Computed values

Task: estimate the r2SCAN meta-GGA result for Co4Hf3V in Im-3m.
Answer: atomic volume 15 Å³/atom

Q: What does MACE-MPA-0 (machine-learned potential) give for Sc₂GeO₅ in Cmc2₁, no. 36?
A: The formation enthalpy is -2.9 eV/atom.